DFT results

RbKCaH4 (space group I4mm), +5.4% shear strain between [001] and [100] | RS-DDH | calculated VBM–CBM gap 5.83 eV
PtAgIn6 (space group P-6m2, no. 187) | HSE12s+SOC | calculated VBM–CBM gap 0.00 eV